## LaNi2Au3Sb4 (space group P21/m)
r²SCAN+rVV10 results
E_form: -0.38 eV atom⁻¹

## orthorhombic MoNi3As3 (space group Pnma, #62)
r²SCAN+rVV10 results
E_form: -0.22 eV atom⁻¹

## tetragonal ferric fluoride (FeF3) (space group I-4, #82)
r²SCANh results
E_form: -2.50 eV atom⁻¹
experimental value: FeF3 (D0_12, R-3c): formation enthalpy = -2.6994 eV/atom (298 K)

## YCoMnO5 (space group P4/mmm)
r²SCAN+U results
E_form: -2.12 eV atom⁻¹

## orthorhombic CsPbBi (space group P2_12_12_1, #19)
r2SCAN results
E_form: -0.38 eV atom⁻¹

## Co2Al2S5 (space group P2/c)
r²SCAN+rVV10 results
E_form: -0.81 eV atom⁻¹

## triclinic BiMoS3 (space group P1, #1)
r²SCAN+rVV10 results
E_form: -0.71 eV atom⁻¹

## monoclinic ZnGeO2 (space group Pc, #7)
r2SCAN results
E_form: -1.49 eV atom⁻¹